Calculated properties

When Ba<sub>2</sub>PtGa [R3m] is calculated with rev-vdW-DF2, the volume is 37.0 Å³ per atom. We ran DFT (r2SCAN) on the (010) surface plane of BaPb [Cmcm] and found that its work function is 1.92 eV. When the (111) surface of PdTeI2 [P-1] is calculated with r²SCAN+rVV10, the surface energy is 0.25 J/m². We ran DFT (r2SCAN) on alpha-manganese orthosilicate and found that its depth of absorption at 30.4 nm by TDDFT is 18.5 nm, its depth of absorption at 58.4 nm by TDDFT is 7.4 nm, its reflectance at 30.4 nm by TDDFT is 0.86 % and its reflectance at 58.4 nm by TDDFT is 12.3 %. We ran DFT (r2SCAN) on CaTi<sub>2</sub>N<sub>3</sub> [Immm] and found that its shear modulus is 103 GPa and its Young's modulus is 259 GPa. When GeMo<sub>2</sub>O<sub>8</sub> [P2/c] is calculated with Boltzmann equation in the hybrid HSE06, the share of the lattice thermal conductivity that is tunnelling between modes in HSE06 at 300 K is 7.64 %, the ratio of the best direction's lattice thermal conductivity to the worst's at 300 K by the Boltzmann equation in HSE06 is 1.45, the lattice thermal conductivity in its worst direction at 300 K by the Boltzmann equation in HSE06 is 5.39 W/(m K), the mean width of the phonons, as a share of their frequency, in HSE06 at 300 K is 1.8 % and the mean lattice thermal conductivity at 300 K by the Boltzmann equation in HSE06 is 6.46 W/(m K). When CaNiSi<sub>3</sub> [I4mm] is calculated with DFT (r2SCAN), the volume is 15.9 Å³ per atom. We ran DFT (r2SCAN) on Fe<sub>2</sub>Co<sub>5</sub> [C2/m] and found that its largest atomic moment is 3.00 μB, its magnetisation is 2.26 T, its size of the spin polarisation at Fermi level is 62 % and its lead of parallel spins over the best other order is 165 meV per magnetic atom. When YZr2Ru3 [P4/mmm] is calculated with phonons alone in r²SCAN, at 300 K, the mean free path of electrons at 300 K in r2SCAN, with any correction for spin-orbit coupling is 34.5 nm and the phonon-limited resistivity at 300 K is 4.53 μΩ cm. We ran hybrid DFT (HSE06) on MgCdSn<sub>2</sub>As<sub>4</sub> [I-4] and found that its calculated least direct gap is 0.78 eV. We ran DFT (r2SCAN) on Sr<sub>2</sub>Zn<sub>3</sub>Al [P-6m2] and found that its energy of formation is -0.25 eV per atom. When PtAu [P4/mmm] is calculated with DFT (r2SCAN), the volume is 16.3 Å³ per atom. We ran DFT (r2SCAN) on the (30-31) surface plane of NaPt<sub>3</sub>Ga<sub>2</sub> [P6/mmm] and found that its surface energy is 1.23 J/m². When SrS3 [Aea2] is calculated with r²SCAN+rVV10, the net moment is 0.00 μB per atom. When ZnAlPS [Pmm2] is calculated with hybrid DFT (HSE06), the calculated least direct gap is 2.32 eV. When kesterite Cu2ZnGeS4 [I-4] is calculated with DFT (r2SCAN), the lattice thermal conductivity in its best direction at 300 K by the Boltzmann equation in r2SCAN is 8.24 W/(m K).